Calculated properties

compound  case  theory  remark  result
gaseous Mo(allyl)(CO)  name: (allyl)(carbonyl)molybdenum  PBE0-D3(BJ)//ωB97X-D3(BJ)  a ground state's spin is unsure  electronic energy difference E(quartet) − E(doublet) 0.01 eV; electronic energy of the sextet relative to the doublet 0.28 eV
gaseous Ru(CO)⁻  doublet, anion of: carbonylruthenium  ωB97M-V//ωB97X-D3(BJ)  -  electronic energy difference E(quartet) − E(doublet) 0.50 eV
gaseous Rh(hfac)⁻  doublet, anion of: (hexafluoroacetylacetonato)rhodium  ωB97M-V//ωB97X-D3(BJ)  spin-contaminated  electronic energy difference E(quartet) − E(doublet) 0.35 eV
gaseous ZrMeCl⁻  doublet, anion of: chloro(methyl)zirconium  PBE0-D3(BJ)//ωB97X-D3(BJ)  -  electronic energy difference E(quartet) − E(doublet) 0.13 eV
gaseous ZrHCl⁻  doublet, anion of: chlorohydridozirconium  B2GP-PLYP-D3(BJ)//ωB97X-D3(BJ)  -  electronic energy difference E(quartet) − E(doublet) 0.29 eV
gaseous Ta(NEtMe)3⁻  doublet, anion of: tris(ethylmethylamido)tantalum  B2GP-PLYP-D3(BJ)//ωB97X-D3(BJ)  spin-contaminated; an electronic state is unsure; the ion is at best metastable  electronic energy difference E(quartet) − E(doublet) 0.28 eV
gaseous MoMe(CO)2  name: dicarbonyl(methyl)molybdenum  ωB97M-V//ωB97X-D3(BJ)  -  electronic energy difference E(quartet) − E(doublet) 0.39 eV
gaseous RhOF⁺  doublet, cation of: fluorooxorhodium  PBE0-D3(BJ)//ωB97X-D3(BJ)  -  electronic energy difference E(quartet) − E(doublet) 0.40 eV
gaseous FeCl2(CO)3⁻  doublet, anion of: tricarbonyldichloroiron  ωB97M-V//ωB97X-D3(BJ)  -  electronic energy difference E(quartet) − E(doublet) 0.33 eV
gaseous CoCp2  name: bis(cyclopentadienyl)cobalt  ωB97M-V//ωB97X-D3(BJ)  a ground state's spin is unsure  electronic energy difference E(quartet) − E(doublet) 0.12 eV
gaseous Ni(O2CH)2⁺  doublet, cation of: bis(formato)nickel  PBE0-D3(BJ)//ωB97X-D3(BJ)  -  electronic energy difference E(quartet) − E(doublet) 0.73 eV
gaseous Co(allyl)(CO)⁺  doublet, cation of: (allyl)(carbonyl)cobalt  PBE0-D3(BJ)//ωB97X-D3(BJ)  -  electronic energy difference E(quartet) − E(doublet) 0.29 eV
gaseous IrF5⁻  doublet, anion of: iridium pentafluoride  B2GP-PLYP-D3(BJ)//ωB97X-D3(BJ)  -  electronic energy difference E(quartet) − E(doublet) 0.30 eV
gaseous RhF2(OH)⁻  doublet, anion of: difluoro(hydroxo)rhodium  B2GP-PLYP-D3(BJ)//ωB97X-D3(BJ)  -  electronic energy difference E(quartet) − E(doublet) 0.31 eV
gaseous MoOClBr⁻  doublet, anion of: bromochlorooxomolybdenum  B2GP-PLYP-D3(BJ)//ωB97X-D3(BJ)  -  electronic energy difference E(quartet) − E(doublet) 0.32 eV
gaseous IrOCl⁻  doublet, anion of: chlorooxoiridium  ωB97M-V//ωB97X-D3(BJ)  a ground state's spin is unsure  electronic energy difference E(quartet) − E(doublet) 0.08 eV
gaseous WOI2⁻  doublet, anion of: diiodooxotungsten  ωB97M-V//ωB97X-D3(BJ)  -  electronic energy difference E(quartet) − E(doublet) 0.32 eV
gaseous Ti(NEtMe)2⁻  doublet, anion of: bis(ethylmethylamido)titanium  ωB97M-V//ωB97X-D3(BJ)  spin-contaminated  electronic energy difference E(quartet) − E(doublet) 0.32 eV
gaseous Mo(CO)(PF3)⁻  doublet, anion of: carbonyl(trifluorophosphine)molybdenum  B2GP-PLYP-D3(BJ)//ωB97X-D3(BJ)  -  electronic energy difference E(quartet) − E(doublet) 0.35 eV
gaseous RuCl4⁺  doublet, cation of: ruthenium tetrachloride  ωB97M-V//ωB97X-D3(BJ)  -  electronic energy difference E(quartet) − E(doublet) 0.36 eV
gaseous Fe(CO)3(CNMe)⁺  doublet, cation of: tricarbonyl(methyl isocyanide)iron  ωB97M-V//ωB97X-D3(BJ)  a ground state's spin is unsure  electronic energy difference E(quartet) − E(doublet) -0.01 eV
gaseous ZrFCl⁻  doublet, anion of: chlorofluorozirconium  r²SCAN-D4//ωB97X-D3(BJ)  a ground state's spin is unsure  electronic energy difference E(quartet) − E(doublet) -0.04 eV
gaseous HfCpH⁻  doublet, anion of: (cyclopentadienyl)hydridohafnium  PBE0-D3(BJ)//ωB97X-D3(BJ)  -  electronic energy difference E(quartet) − E(doublet) 0.13 eV
gaseous Os(OH)2⁺  doublet, cation of: dihydroxoosmium  B2GP-PLYP-D3(BJ)//ωB97X-D3(BJ)  a ground state's spin is unsure  electronic energy difference E(quartet) − E(doublet) 0.24 eV